First-principles data

PET-MAD-S 1.6 (machine-learned potential) run on rhombohedral FrSe2Y (R-3m), +1.6% uniaxial deformation along [11-20], cell otherwise fixed (remark: without LO-TO splitting) finished: maximum zone-center phonon frequency (no LO-TO splitting) = 185 cm^-1